First-principles data

- orthorhombic tridymite (SiO2) (space group C222_1, #20), uniaxial strain ∥ [010]: -1%: HSE06@PBE calculated electronic band gap 7.34 eV; vs experiment: unstrained SiO2 (phase not stated): band gap 9.0 eV (indirect)
- tungsten niobium oxide WNbO4 (space group Cmmm, #65), +3% equibiaxial strain in (001): rev-vdW-DF2 near-Fermi-level density of states (DOS, window half-width ≈ 0.2 eV) 0.510 states/eV per atom, strain energy 32.77 meV atom⁻¹, average in-plane normal stress (+ tensile, − compressive) 14.98 GPa
- AgLi6BiO6 (space group R-3m): DFT-PBE (remark: without LO-TO splitting) highest optical phonon frequency at Γ 579 cm^-1
- α-Cr: DFT (LDA) bulk modulus 305 GPa; vs experiment: bulk modulus 160.1 GPa (293 K)
- ordered Cd0.5Hg0.5Te (space group P3m1, #156): PET-OMAD-S (machine-learned potential) minimum optical phonon frequency ω_min at the Γ point (imaginary modes negative) 19.24 cm^-1
- iron cobalt zinc carbide Fe3Co3Zn2C2 (space group P4mm, #99): SevenNet-l3i5 (machine-learned potential) (remark: without LO-TO splitting) highest optical phonon frequency at Γ 724 cm^-1
- platinum nickel silicide PtNi7Si4 (space group Pmm2, #25): DFT-PBEsol heat of formation -0.57 eV atom⁻¹
- B2 NbRu: DFT-PBEsol near-Fermi-level density of states (DOS, window half-width ≈ 0.2 eV) 1.532 states/eV per atom, Fermi-surface average of vF 3.450 10⁵ m/s
- Hf6CN5 (space group P-3m1, #164), uniaxial strain ∥ [1-100]: -0.5%: r2SCAN+rVV10 calculated electronic band gap 0.00 eV
- B2 AgCd: DFT (LDA) theoretical density 10.43 g/cm³, mean distance to the closest neighbouring atom 2.835 Å, unit cell dimension a 3.274 Å, average Ag-site bond length (8 nearest neighbors) 2.835 Å; vs experiment: a = 3.332 Å (β' (B2), stable below 210 °C)
- ordered In0.4Ga0.6Sb (space group Imm2, #44): DFT-PBEsol calculated electronic band gap 0.00 eV; vs experiment: In0.4Ga0.6Sb (alloy, F-43m): band gap 0.4 eV (polycrystal, 300 K, electrical and optical)
- ordered In0.5Ga0.25Al0.25Sb0.25As0.75 (space group Pmm2, #25), uniaxial strain ∥ [010]: -1%: PW91 strain energy 0.641 meV atom⁻¹, uniaxial stress (tension positive) -0.750 GPa
- ordered PbHf0.5Zr0.5O3 (space group P4/mmm, #123): DFT (LDA) heat of formation -2.84 eV atom⁻¹
- scandium cadmium indium oxide ScCdInO4 (space group R3m, #160): DFT (r2SCAN) electron effective mass m* 0.28 mₑ
- potassium molybdenum aluminum fluoride KMoAl2F6 (space group Fm-3m, #225): DFT-PBE V/N 18.8 Å³ per atom
- Mg2Cd3Te5 (space group R3m), +1% uniaxial strain along [0001]: DFT (r2SCAN) electron effective mass m* 0.13 mₑ
- InTe (space group Fm-3m): PBE+D3 near-Fermi-level density of states (DOS, window half-width ≈ 0.2 eV) 0.487 states/eV per atom
- GaB3As4 (space group P3m1): PBE+rVV10L N(EF) 0.115 states/eV per atom
- scandium lead niobium oxide ScPb2NbO6 (space group Pmm2, #25), uniaxial strain ∥ [010]: -1.6%: TPSS V/N 13.9 Å³ per atom
- V2Ti2CN (space group Pm, #6): MACE-MPA-0 (machine-learned potential) V/N 11.8 Å³ per atom
- ordered ReS1.5Se0.5 (space group P3m1, #156): PET-OMAD-S (machine-learned potential) (remark: doubtful: it includes the strain energy of another functional's geometry) heat of formation -0.29 eV atom⁻¹
- IrMoO5 (space group Amm2), +0.8% biaxial strain in the (001) plane: SevenNet-0 (machine-learned potential) V/N 13.9 Å³ per atom
- intermetallic CrFe2Co (space group I4/mmm, #139): MACE-MPA-0 (machine-learned potential) bulk modulus 115 GPa
- HfZr3O8 (space group P-4m2): mBJ calculated electronic band gap 5.08 eV